Calculated properties

With r2SCAN+rVV10, we obtain for sodium at the molybdenum position (Na_{Mo}) in rhombohedral MoS2 (remark: this charge state isn't settled) a sodium Bader net charge at a total defect charge of -1 of 0.81 e.
Calculations on the sodium interstitial (Na_{i}) in cassiterite (SnO2) with r²SCAN yield a sodium Bader net charge at a total defect charge of +1 of 0.83 e.
With r²SCAN, we obtain for Na on Al's site in zinc-blende AlAs (F-43m) a sodium Bader net charge at a total defect charge of +1 of 0.83 e and a sodium Bader net charge at a total defect charge of -2 of 0.78 e.
With r2SCAN+rVV10, we obtain for the sodium interstitial (Na_{i}) in 2H-MoSe2 (P6_3/mmc, no. 194) a sodium Bader net charge at a total defect charge of +1 of 0.83 e.
With r²SCAN, we obtain for the sodium interstitial (Na_{i}) in alpha-quartz GeO2 a sodium Bader net charge at a total defect charge of +1 of 0.87 e.
Calculations on the sodium interstitial (Na_{i}) in Si2CN4 (Aea2, no. 41) with r²SCAN yield a sodium Bader net charge at a total defect charge of +1 of 0.89 e.
With r²SCAN, we obtain for Na on Ga's site in CuAu-ordered GaAlAs2 (P-4m2) (an ordered alloy) (remark: this charge state isn't settled) a sodium Bader net charge at a total defect charge of 0 of 0.79 e.
Calculations on sodium at the aluminum position (Na_{Al}) in scandium aluminum nitride (ScAl7N8) (Cm, no. 8) (chemically ordered alloy, 2a site, 4 N neighbors, mean bond length 1.91 Å) with r²SCAN (remark: this charge state isn't settled) yield a sodium Bader net charge at a total defect charge of +4 of 0.83 e and a sodium Bader net charge at a total defect charge of -2 of 0.81 e.
With r²SCAN, we obtain for Na on Hf's site in HfO2 (Pca21) a sodium Bader net charge at a total defect charge of -1 of 0.87 e and a sodium Bader net charge at a total defect charge of -3 of 0.87 e.
With r²SCAN, we obtain for the sodium interstitial (Na_{i}) in gallium arsenide (GaAs) a sodium Bader net charge at a total defect charge of +1 of 0.80 e.
With r²SCAN, we obtain for Na on Si's site in 3C-SiC (F-43m) a sodium Bader net charge at a total defect charge of 0 of 0.77 e, a sodium Bader net charge at a total defect charge of -1 of 0.78 e and a sodium Bader net charge at a total defect charge of -2 of 0.77 e.
With r2SCAN+rVV10, we obtain for the sodium interstitial (Na_{i}) in Te-I a sodium Bader net charge at a total defect charge of +1 of 0.82 e.
With r2SCAN+rVV10, we obtain for the sodium interstitial (Na_{i}) in indium antimonide (InSb) a sodium Bader net charge at a total defect charge of +1 of 0.81 e.
With r²SCAN, we obtain for sodium at the niobium position (Na_{Nb}) in ferroelectric LiNbO3 (remark: this charge state isn't settled) a sodium Bader net charge at a total defect charge of +4 of 0.89 e, a sodium Bader net charge at a total defect charge of +3 of 0.89 e, a sodium Bader net charge at a total defect charge of +1 of 0.87 e, a sodium Bader net charge at a total defect charge of 0 of 0.87 e and a sodium Bader net charge at a total defect charge of -4 of 0.87 e.
Calculations on sodium at the antimony position (Na_{Sb}) in rhombohedral Sb2Te3 (R-3m, no. 166) with r2SCAN+rVV10 yield a sodium Bader net charge at a total defect charge of -2 of 0.82 e.
With r²SCAN, we obtain for sodium at the silicon position (Na_{Si}) in GeSi3 (P-4m2, no. 115) (ordered alloy, Wyckoff 2g, site coordination 2 Si + 2 Ge, d_avg = 2.38 Å) (remark: this charge state isn't settled; may be far off, from a poor partition) a sodium Bader net charge at a total defect charge of 0 of 0.78 e.